Relaxed structures from a DFT study of an ordered monolayer of the silanetriol C4H12O3Si (O-H* + R-Si(OH)3 → O-Si(OH)2R* + H2O, R = butyl) on Si(111), with one OH on each top Si atom

They can include metastable forms, forms that only their symmetry keeps from distorting, and reference structures, such as a clean host or a free molecule. Many lattices were held, and may come from another functional. Learned potentials proposed many of the starting structures, and made any amorphous part.

A slab (8 C, 28 H, 8 O and 26 Si atoms), relaxed in rev-vdW-DF2 with the first 12 atoms held:
70
Lattice="-3.8437 6.6574 0 -5.7655 -3.3287 0 0 0 36" pbc="T T F"
H -3.844 -2.219 1
H -5.766 1.11 1
H -1.922 1.11 1
H -3.844 4.439 1
Si -3.844 -2.219 2.495
Si -5.766 1.11 2.495
Si -1.922 1.11 2.495
Si -3.844 4.438 2.495
Si -3.844 0 3.28
Si 0 0 3.28
Si -5.766 3.329 3.28
Si -1.922 3.329 3.28
Si -3.832 -0.002 5.631
Si -9.6 3.326 5.641
Si -5.777 3.329 5.639
Si -1.928 3.331 5.633
Si -5.76 -1.098 6.404
Si -3.854 2.218 6.414
Si -5.751 5.549 6.445
Si -7.686 2.209 6.461
Si -5.75 -1.083 8.751
Si -1.889 -1.091 8.814
Si -7.684 2.203 8.838
Si -3.877 2.214 8.767
Si -3.827 -2.201 9.516
Si -1.918 1.174 9.507
Si -5.761 1.101 9.647
Si -3.836 4.395 9.621
O -3.788 -2.12 11.197
O -1.816 1.373 11.175
O -5.769 1.093 11.305
O -3.845 4.192 11.287
H -8.354 4.003 11.682
H -2.639 1.306 11.766
H -0.73 0.578 11.904
H -6.49 4.84 12.162
O -9.591 3.331 12.298
Si -4.208 5.084 12.635
O -3.648 0.933 12.908
Si -5.334 0.993 12.891
O -5.838 4.989 12.931
H -3.246 0.097 13.234
H -5.445 -1.389 13.416
H -5.891 3.238 13.4
H -7.032 -0.643 13.491
O -5.855 2.303 13.713
C -5.978 -0.499 13.786
H -8.059 1.609 14.126
H -3.282 3.462 14.237
C -3.332 4.563 14.175
C -5.854 -0.448 15.321
H -4.221 6.214 15.301
H -3.846 -1.264 15.363
C -4.031 5.13 15.427
H -3.913 0.501 15.513
H -5.023 4.657 15.541
H -6.368 -1.333 15.744
H -6.385 0.435 15.716
C -4.41 -0.434 15.832
H -8.023 2.127 16.616
C -3.222 4.922 16.709
H -2.972 3.849 16.808
C -4.324 -0.55 17.353
H -4.754 -1.502 17.703
H -3.282 -0.502 17.704
H -4.881 0.267 17.841
H -0.403 -0.198 17.87
C -3.967 5.396 17.955
H -4.895 4.82 18.101
H -3.355 5.282 18.863

A slab (8 C, 28 H, 8 O and 26 Si atoms), relaxed in rev-vdW-DF2 with the first 12 atoms held:
70
Lattice="7.6873 0 0 3.8437 6.6574 0 0 0 36" pbc="T T F"
H 1.922 1.11 1
H 5.765 1.11 1
H 3.843 4.439 1
H 7.687 4.439 1
Si 1.922 1.11 2.495
Si 5.766 1.11 2.495
Si 3.844 4.438 2.495
Si 7.687 4.438 2.495
Si 0 0 3.28
Si 3.844 0 3.28
Si 1.922 3.329 3.28
Si 5.766 3.329 3.28
Si 5.75 3.321 5.633
Si 9.614 3.344 5.633
Si 3.85 6.641 5.622
Si 3.848 0.007 5.655
Si 7.69 2.209 6.353
Si 5.768 5.538 6.426
Si 3.826 2.231 6.469
Si 9.622 5.557 6.458
Si 7.694 2.211 8.676
Si 5.773 5.531 8.786
Si 9.624 5.591 8.836
Si 3.799 2.255 8.855
Si 5.773 1.192 9.542
Si 7.709 4.396 9.492
Si 1.866 1.09 9.56
Si 3.855 4.479 9.668
O 7.721 4.15 11.142
O 1.634 1.064 11.204
O 5.908 1.346 11.216
O 3.982 4.557 11.362
H 5.055 1.485 11.715
H 7.222 4.795 11.747
H 8.842 3.464 12.034
H 5.419 5.168 12.145
H 6.266 0.003 12.194
O 1.949 3.278 12.623
O 6.211 5.605 12.558
Si 2.224 0.625 12.672
Si 3.023 4.492 12.751
O 3.829 1.039 12.871
O 9.927 5.945 12.866
H 4.41 0.286 13.147
H 0.259 0.308 14.098
H 8.464 1.995 14.135
C 1.147 0.96 14.155
H 4.332 3.06 14.202
C 4.012 4.116 14.279
H 4.931 4.716 14.347
C 1.903 0.696 15.471
H 2.822 1.31 15.507
H 2.232 3.721 15.483
C 3.159 4.321 15.545
H 6.088 6.301 15.511
H 10.517 5.376 15.603
H 7.801 0.424 16.653
C 1.057 0.995 16.711
H 8.453 2.062 16.694
H 4.164 2.884 16.809
C 3.908 3.96 16.83
H 4.873 4.499 16.847
C 1.781 0.672 18.018
H 2.721 1.241 18.103
H 9.835 3.749 18.102
C 3.109 4.286 18.092
H 10.574 5.365 18.148
H 5.88 6.258 18.073
H 1.162 0.913 18.896
H 3.658 4.009 19.005

A slab (8 H, 4 O and 24 Si atoms), relaxed in rev-vdW-DF2 with the first 12 atoms held:
36
Lattice="7.6873 0 0 3.8437 6.6574 0 0 0 36" pbc="T T F"
H 1.922 1.11 1
H 5.765 1.11 1
H 3.843 4.439 1
H 7.687 4.439 1
Si 1.922 1.11 2.495
Si 5.765 1.11 2.495
Si 3.844 4.438 2.495
Si 7.687 4.438 2.495
Si 0 0 3.28
Si 3.844 0 3.28
Si 1.922 3.329 3.28
Si 5.766 3.329 3.28
Si 3.844 0.003 5.635
Si 7.686 0 5.635
Si 5.766 3.331 5.635
Si 9.609 3.33 5.635
Si 3.844 2.222 6.425
Si 7.687 2.219 6.423
Si 9.608 5.549 6.425
Si 5.766 5.55 6.425
Si 3.843 2.19 8.786
Si 7.687 2.187 8.783
Si 5.768 5.518 8.786
Si 9.609 5.517 8.787
Si 1.921 1.073 9.564
Si 5.764 1.073 9.564
Si 3.845 4.403 9.565
Si 7.689 4.398 9.564
O 1.92 0.947 11.248
O 5.766 0.948 11.248
O 3.845 4.277 11.249
O 7.689 4.265 11.247
H 1.904 1.794 11.734
H 5.756 1.795 11.735
H 3.854 5.124 11.736
H 7.699 5.109 11.739

A slab (8 C, 28 H, 8 O and 26 Si atoms), relaxed in rev-vdW-DF2 with the first 12 atoms held:
70
Lattice="-3.8437 6.6574 0 -5.7655 -3.3287 0 0 0 36" pbc="T T F"
H -3.844 -2.219 1
H -5.766 1.11 1
H -1.922 1.11 1
H -3.844 4.439 1
Si -3.844 -2.219 2.495
Si -5.766 1.11 2.495
Si -1.922 1.11 2.495
Si -3.844 4.438 2.495
Si -3.844 0 3.28
Si 0 0 3.28
Si -5.766 3.329 3.28
Si -1.922 3.329 3.28
Si -7.687 0.004 5.641
Si -3.844 0.005 5.642
Si -5.767 3.318 5.631
Si -3.847 6.653 5.631
Si -5.763 -1.117 6.426
Si -7.691 2.227 6.439
Si -3.84 2.23 6.447
Si -5.767 5.534 6.413
Si -5.76 -1.117 8.785
Si -7.69 2.249 8.804
Si -3.837 2.254 8.818
Si -5.771 5.53 8.764
Si -5.764 1.11 9.527
Si -1.922 1.081 9.525
Si -3.838 -2.193 9.625
Si -3.843 4.491 9.618
O -5.778 1.036 11.207
O -2.019 0.979 11.202
O -3.803 -2.145 11.282
O -3.859 4.651 11.287
H -5.092 1.591 11.719
H -1.19 0.914 11.777
H -3.136 1.691 12.017
H -6.941 0.687 12.151
O -3.882 2.242 12.44
Si -3.468 3.832 12.674
O -5.898 -2.134 12.943
Si -4.208 -2.116 12.874
O -7.594 0.567 12.921
H -6.303 -1.304 13.28
H -7.451 2.298 13.341
H -4.273 0.242 13.51
H -2.632 -0.375 13.641
O -7.43 3.242 13.634
C -3.686 -0.628 13.846
H -4.479 5.579 14.063
C -4.288 4.5 14.193
H -5.272 4.005 14.287
C -3.904 -0.833 15.357
H -8.303 1.562 15.419
H -3.113 3.227 15.532
C -3.452 4.277 15.469
H -4.951 -1.139 15.552
H -3.278 -1.668 15.716
H -4.253 1.246 15.82
H -2.564 0.743 15.972
C -3.605 0.424 16.175
C -4.214 4.626 16.748
H -4.61 5.655 16.664
H -5.095 3.963 16.842
C -3.805 0.212 17.674
H -4.848 -0.069 17.896
H -8.257 1.885 17.946
H -3.156 -0.596 18.049
C -3.338 4.511 17.995
H -2.919 3.495 18.091
H -3.575 1.122 18.249
H -3.903 4.728 18.915

A slab (8 H, 4 O and 24 Si atoms), relaxed in rev-vdW-DF2 with the first 12 atoms held:
36
Lattice="-3.8437 6.6574 0 -5.7655 -3.3287 0 0 0 36" pbc="T T F"
H -3.844 -2.219 1
H -5.766 1.11 1
H -1.922 1.11 1
H -3.844 4.439 1
Si -3.844 -2.219 2.495
Si -5.766 1.11 2.495
Si -1.922 1.11 2.495
Si -3.844 4.438 2.495
Si -3.844 0 3.28
Si 0 0 3.28
Si -5.766 3.329 3.28
Si -1.922 3.329 3.28
Si -7.688 0.01 5.639
Si -3.846 0.004 5.633
Si -9.602 3.326 5.639
Si -5.766 3.317 5.637
Si -5.768 -1.106 6.424
Si -3.834 2.222 6.438
Si -5.766 5.542 6.397
Si -7.684 2.222 6.468
Si -5.776 5.537 8.741
Si -5.775 -1.105 8.784
Si -7.695 2.221 8.849
Si -3.834 2.213 8.804
Si -3.853 -2.191 9.578
Si -5.751 1.101 9.592
Si -1.905 1.08 9.56
Si -3.877 4.435 9.579
O -1.744 0.992 11.242
O -3.814 -2.081 11.264
O -5.626 0.961 11.271
O -3.999 4.363 11.259
H -4.639 -1.776 11.686
H -2.565 0.795 11.734
H -4.35 5.169 11.686
H -5.708 1.792 11.776

A slab (8 C, 30 H, 9 O and 32 Si atoms), relaxed in rev-vdW-DF2 with the first 15 atoms held:
79
Lattice="-7.6874 6.6574 0 -5.7655 -3.3287 0 0 0 36" pbc="T T F"
H -3.844 -2.219 1
H -9.609 1.11 1
H -5.766 1.11 1
H -1.922 1.11 1
H -7.688 4.439 1
Si -3.844 -2.219 2.495
Si -9.609 1.11 2.495
Si -5.766 1.11 2.495
Si -1.922 1.11 2.495
Si -7.687 4.438 2.495
Si -7.687 0 3.28
Si -3.844 0 3.28
Si 0 0 3.28
Si -9.609 3.329 3.28
Si -5.766 3.329 3.28
Si -7.71 0.008 5.632
Si -3.834 0.009 5.633
Si -9.601 3.323 5.636
Si -5.757 3.317 5.645
Si -7.695 6.645 5.63
Si -5.774 -1.101 6.348
Si -11.528 2.218 6.409
Si -9.616 5.536 6.442
Si -7.679 2.219 6.452
Si -3.839 2.212 6.485
Si -5.778 -1.08 8.671
Si -11.521 2.223 8.76
Si -7.668 2.219 8.823
Si -9.624 5.534 8.813
Si -3.834 2.204 8.879
Si -3.92 -2.206 9.515
Si -9.605 1.119 9.581
Si -5.764 1.068 9.626
Si -1.853 1.105 9.557
Si -7.67 4.458 9.566
O -4.248 -2.145 11.164
O -1.617 1.066 11.247
O -5.774 0.866 11.272
O -9.657 1.106 11.262
O -7.686 4.55 11.252
H -6.439 -2.124 11.491
H -9.694 2.017 11.707
H -6.948 4.044 11.761
H -8.934 3.944 11.985
H -5.03 3.629 12.157
H -2.314 -0.11 12.289
O -9.765 3.482 12.348
O -5.884 3.246 12.528
Si -11.068 4.48 12.58
Si -5.863 1.59 12.773
O -2.83 -0.665 12.941
H -7.78 0.132 13.166
H -3.91 0.521 13.424
H -8.213 1.817 13.416
C -7.427 1.072 13.631
O -4.524 1.271 13.639
H -12.506 2.824 13.571
C -12.176 3.827 13.907
H -5.408 -2.214 13.953
C -7.312 0.887 15.154
H -10.557 3.217 15.226
H -8.964 -0.501 15.282
C -11.536 3.727 15.3
H -6.521 0.149 15.384
H -9.414 1.18 15.556
H -6.984 1.832 15.628
H -3.637 -1.916 15.685
C -8.632 0.428 15.778
H -6.843 5.285 15.901
C -12.417 2.972 16.297
H -5.715 -3.189 16.359
C -8.535 0.212 17.287
H -7.779 -0.554 17.527
H -10.813 2.371 17.647
C -11.791 2.877 17.687
H -3.729 3.206 17.71
H -8.243 1.139 17.808
H -11.63 3.879 18.118
H -6.665 5.642 18.382

A slab (8 C, 30 H, 9 O and 32 Si atoms), relaxed in rev-vdW-DF2 with the first 15 atoms held:
79
Lattice="-7.6874 6.6574 0 -5.7655 -3.3287 0 0 0 36" pbc="T T F"
H -3.844 -2.219 1
H -9.609 1.11 1
H -5.766 1.11 1
H -1.922 1.11 1
H -7.688 4.439 1
Si -3.844 -2.219 2.495
Si -9.609 1.11 2.495
Si -5.766 1.11 2.495
Si -1.922 1.11 2.495
Si -7.687 4.438 2.495
Si -7.687 0 3.28
Si -3.844 0 3.28
Si 0 0 3.28
Si -9.609 3.329 3.28
Si -5.766 3.329 3.28
Si -3.848 0 5.633
Si -0.021 0.012 5.629
Si -9.581 3.334 5.627
Si -5.767 3.297 5.63
Si -7.697 0.006 5.662
Si -11.524 2.215 6.293
Si -5.762 -1.1 6.444
Si -1.935 -1.111 6.436
Si -7.683 2.224 6.502
Si -3.848 2.204 6.463
Si -11.499 2.213 8.595
Si -5.746 -1.105 8.812
Si -1.934 -1.093 8.802
Si -3.85 2.195 8.839
Si -7.692 2.249 8.905
Si -9.66 1.106 9.536
Si -11.519 4.358 9.517
Si -7.629 4.545 9.507
Si -1.887 1.127 9.61
Si -5.782 1.093 9.674
O -9.873 1.111 11.196
O -11.567 3.992 11.167
O -7.437 4.908 11.163
O -1.703 1.191 11.262
H -6.832 5.675 11.325
O -5.804 0.968 11.364
H -9.083 1.482 11.717
H -2.388 0.7 11.797
H -4.464 0.001 12.036
H -8.738 4.873 12.156
H -4.978 3.568 12.3
O -3.604 -0.328 12.407
O -7.909 2.215 12.389
Si -11.035 4.696 12.584
Si -6.342 1.771 12.741
H -8.323 3.046 12.739
O -9.415 4.501 12.797
O -5.391 3.051 13.049
H -6.881 -1.281 13.473
H -12.889 3.532 13.66
H -8.275 -0.295 13.909
H -10.746 2.042 13.885
C -11.904 3.894 14.012
C -7.249 -0.563 14.227
C -6.345 0.679 14.239
H -5.305 0.393 14.475
C -11.111 2.741 14.657
H -4.435 -1.99 14.771
H -1.816 0.036 14.902
H -6.655 1.356 15.061
H -7.029 4.817 15.145
H -3.333 0.904 15.222
H -10.211 3.154 15.15
C -7.311 -1.242 15.599
C -2.301 0.759 15.579
H -4.916 3.495 15.604
C -6.167 5.271 15.67
H -6.283 -1.406 15.971
H -7.787 -0.549 16.319
H -12.356 2.631 16.425
C -5.341 4.181 16.353
H -2.348 0.304 16.581
H -10.271 1.291 16.925
H -5.95 3.588 17.054

A slab (8 C, 30 H, 9 O and 32 Si atoms), relaxed in rev-vdW-DF2 with the first 15 atoms held:
79
Lattice="-7.6874 6.6574 0 -5.7655 -3.3287 0 0 0 36" pbc="T T F"
H -3.844 -2.219 1
H -9.609 1.11 1
H -5.766 1.11 1
H -1.922 1.11 1
H -7.688 4.439 1
Si -3.844 -2.219 2.495
Si -9.609 1.11 2.495
Si -5.766 1.11 2.495
Si -1.922 1.11 2.495
Si -7.687 4.438 2.495
Si -7.687 0 3.28
Si -3.844 0 3.28
Si 0 0 3.28
Si -9.609 3.329 3.28
Si -5.766 3.329 3.28
Si -7.709 0.002 5.638
Si -3.824 0.011 5.621
Si -9.611 3.332 5.649
Si -5.775 3.327 5.643
Si -7.679 6.639 5.626
Si -5.753 -1.11 6.326
Si -1.914 -1.098 6.451
Si -11.526 2.214 6.455
Si -7.694 2.216 6.451
Si -3.865 2.213 6.455
Si -5.712 -1.121 8.641
Si -1.898 -1.094 8.826
Si -11.528 2.199 8.827
Si -7.708 2.201 8.821
Si -3.885 2.195 8.832
Si -1.865 1.18 9.47
Si -11.515 4.438 9.548
Si -5.82 1.02 9.572
Si -9.618 1.075 9.634
Si -7.687 4.416 9.621
O -7.432 -1.882 11.165
O -6.04 0.688 11.216
O -11.54 4.43 11.226
O -9.617 0.959 11.305
O -7.749 4.352 11.272
H -7.099 -0.967 11.357
H -3.714 -1.328 11.681
H -10.31 1.507 11.817
H -2.889 0.686 12.065
H -0.741 0.363 12.222
H -11.436 3.109 12.215
O -3.672 0.118 12.291
H -4.457 3.008 12.355
Si -5.139 0.839 12.624
O -11.493 2.183 12.602
Si -7.336 5.053 12.721
O -0.525 -0.241 12.967
O -4.934 2.414 12.991
H -5.764 -1.24 13.636
H -8.013 0.138 13.63
H -7.672 2.846 13.653
H -9.876 4.244 13.761
C -5.873 -0.19 13.975
C -7.748 3.862 14.078
C -7.306 0.041 14.477
C -9.177 4.11 14.608
H -5.164 -0.104 14.822
H -2.061 1.298 14.811
H -9.738 2.05 14.913
H -7.008 3.913 14.896
H -7.355 1 15.021
H -11.82 3.46 15.222
H -9.201 5.068 15.158
H -4.136 2.705 15.337
C -7.771 -1.095 15.398
C -9.709 2.987 15.497
C -11.104 3.291 16.043
C -3.346 2.512 16.08
H -6.992 -1.268 16.164
H -9.005 2.814 16.333
H -9.045 0.063 16.739
H -3.661 1.656 16.698
H -11.488 2.463 16.659
H -11.096 4.199 16.669

A slab (10 H, 5 O and 30 Si atoms), relaxed in rev-vdW-DF2 with the first 15 atoms held:
45
Lattice="-7.6874 6.6574 0 -5.7655 -3.3287 0 0 0 36" pbc="T T F"
H -3.844 -2.219 1
H -9.609 1.11 1
H -5.766 1.11 1
H -1.922 1.11 1
H -7.688 4.439 1
Si -3.844 -2.219 2.495
Si -9.609 1.11 2.495
Si -5.766 1.11 2.495
Si -1.922 1.11 2.495
Si -7.687 4.438 2.495
Si -7.687 0 3.28
Si -3.844 0 3.28
Si 0 0 3.28
Si -9.609 3.329 3.28
Si -5.766 3.329 3.28
Si -7.685 0.007 5.638
Si -3.848 -0.005 5.636
Si -0.006 0.005 5.631
Si -9.6 3.321 5.634
Si -5.775 3.322 5.64
Si -5.771 -1.107 6.44
Si -11.533 2.222 6.398
Si -3.839 2.22 6.414
Si -9.609 5.54 6.415
Si -7.688 2.215 6.472
Si -11.531 2.216 8.745
Si -5.772 -1.116 8.808
Si -3.837 2.214 8.768
Si -9.616 5.538 8.769
Si -7.68 2.213 8.859
Si -9.636 1.094 9.567
Si -5.728 1.101 9.598
Si -1.935 1.091 9.568
Si -11.53 4.418 9.555
Si -7.685 4.466 9.566
O -9.82 0.956 11.246
O -2.071 1.051 11.249
O -11.536 4.284 11.239
O -5.606 1.052 11.279
O -7.732 4.601 11.251
H -3.809 -1.526 11.724
H -1.32 0.645 11.723
H -5.003 1.711 11.675
H -6.858 4.605 11.687
H -9.522 1.716 11.78
